Computed values

When the gas-phase abstraction Ru(EtCp)(dmpd) + F → Ru(cyclo[C(CH2CH2)CHCHCHCH])(dmpd) + HF (dmpd: 2,4-dimethylpentadienyl) is calculated with ωB97X-D3(BJ), the partial atomic charge (Hirshfeld) on Ru in product 1 is 0.38 e, the F-H bond length in the second product (bond formed by the reaction) is 0.93 Å, the Mayer bond order of the new F-H bond in the second product is 0.97 and the Hirshfeld partial charge q(F) in the second product is -0.22 e.
We ran r²SCAN+rVV10 on BaTiO<sub>3</sub> (perovskite, 8 f.u. cell, 6 Ca in place of Ba, 6 Zr in place of Ti) (one quasi-random cell, stress-free, space group Cc) (remark: not checked against measurements) and found that its CN_eff(Ca) is 6.7, its maximum atomic displacement of Ca relative to its ideal position is 0.49 Å, its mean zirconium–ligand distance is 2.090 Å, its smallest nearest-neighbor distance around Zr is 2.034 Å, its CN_eff(Zr) is 5.9 and its maximum atomic displacement of Zr relative to its ideal position is 0.13 Å.
We ran LAK on r²SCAN geometries on a Ga atom (neighbours O at 1.82, 1.86 and 1.90 Å; H at 1.60 Å; nearest metal In at 2.97 Å; 1.6 Å from the defect) at an O vacancy holding one H (charge -1; as H on metal; the missing O was bonded to 2 In, 1 Ga and 1 Zn; nearest metals Ga at 2.1 Å, In at 2.2 Å, Zn at 2.2 Å, In at 2.4 Å and Zn at 3.2 Å) in non-crystalline In–Ga–Zn oxide with [In]:[Ga]:[Zn] = 1:3:2 (remark: such values missed their lab check; a learned potential made the glass; it may ionize in a larger cell; metals trap two of the electrons, and in HSE06 such forms are almost never as stable as charge +1) and found that its ⁷¹Ga C_Q is -17.6 MHz and its quadrupolar asymmetry parameter η<sub>Q</sub> is 0.58.
We ran ωB97X-D3(BJ) on the reactant complex of the gas-phase abstraction WH2Cp2 + F → WHCp2 + HF (doublet) and found that its distance between the W and H atoms whose bond is broken in the reaction is 1.70 Å, its W-H Mayer bond order (bond broken by the reaction) is 0.90, its fluorine–hydrogen distance for the bond that the reaction forms is 2.38 Å and its F-H Mayer bond order (bond formed by the reaction) is 0.00.
When a C atom (in C6H18N3Sn; bonded to 3 H and N; one of 6 alike) of the adsorbed product of the step Sn(NMe2)4 → Sn(NMe2)3* + NMe2* on clean wurtzite ZnO(10-10) (coverage 0.75 per nm²) is calculated with r²SCAN on r²SCAN+rVV10 geometries (remark: the product may have lower forms), the Bader effective charge of carbon in the ground state is 0.42 e, the net Bader charge of the core-ionized carbon atom, core-hole charge included is -0.74 e, the Bader electrons gained by the adsorbate upon core-hole creation (overestimates the charge transfer) is 0.21 and the highest minus lowest initial-state C 1s core-level shift (CLS) among like atoms is 0.48 eV.
We ran DFT (r2SCAN) on boundary diffusion of Hf in hcp Ru along the (11-21)[1-100] symmetric tilt boundary (remark: this method missed its lab check) and found that its activation energy for diffusion along [1-100] (including any defect formation energy) is 3.25 eV, its activation energy for diffusion along [11-2-6] (including any defect formation energy) is 3.25 eV, its activation energy in the easiest direction minus the bulk value is -1.61 eV and its activation energy in the easiest direction minus the bulk value, plus the segregation energy is -2.11 eV.
We ran r²SCAN ΔSCF on an In atom (neighbours O at 2.05, 2.09, 2.14, 2.18, 2.23 and 2.26 Å; nearest metal In at 3.06 Å; 2.78 Å from the defect) at interstitial H (charge +1; as a hydroxyl; nearest metals Zn at 2.5 Å, In at 2.7 Å, In at 2.8 Å, In at 2.8 Å and In at 3.4 Å) in non-crystalline In–Ga–Zn oxide with [In]:[Ga]:[Zn] = 10:1:1 (remark: not checked against measurements; a learned potential made the glass; without the cell's charged background, about 0.2 eV higher per unit of positive charge) and found that its In 3d BE shift vs. mean In BE of the defect-free film is -0.34 eV.
When an individual S atom on a suspended single-layer h-BN membrane with an isolated boron monovacancy is calculated with r²SCAN+rVV10 (remark: r2SCAN+rVV10 missed the one such barrier measured; only between two bound sites, not for getting free; leaving the opening costs more), the permeation barrier across the sheet relative to the landing site is 2.68 eV.
We ran r²SCAN+rVV10 on r²SCAN geometries on an extra Ti atom in amorphous SiO2 (Fermi level at mid-gap) (remark: not checked against measurements; a learned potential made the glass) and found that its preferred charge state is 1 e.
We ran RPBE//rev-vdW-DF2 on the surface reaction CH<sub>4</sub>* → CH<sub>3</sub>* + H* over Si-terminated NbSi<sub>2</sub>(10-12) with a preadsorbed CH<sub>3</sub> density of 7.8 per nm² (1.53 nm² cell) (remark: not checked against measurements; the surface itself rearranges; the layer rearranges into a higher form than its reference, and a lower one may exist; may include a further rebuilding of the surface) and found that its surface reaction energy ΔE, each adsorbate in its own cell is 0.73 eV.
We ran DFT-PBEsol on interstitial Cl in a stack of amorphous HfO2 between TiN(001) electrodes (2.3 Å from the electrode's outer plane at interface 1, 8.6×10¹³ per cm²) (remark: one site in one model; the defect moves or rebonds away from this site; includes a wider rearrangement of the stack; only its sign was checked against measurements) and found that its electron Schottky barrier shift (positive if the effective work function rises) is 0.07 eV.
We ran DD-PBE0 on an interstitially incorporated O<sub>2</sub> molecule in amorphous indium-zinc oxide (In:Zn molar ratio of 1:2) (remark: a learned potential made the glass; not checked against measurements, and a related check on crystals missed) and found that its standard deviation of the defect transition level between charge states 0 and -2 across sites neighbouring voids is 0.22 eV and its standard deviation of the defect transition level between charge states 0 and -1 across sites neighbouring voids is 0.37 eV.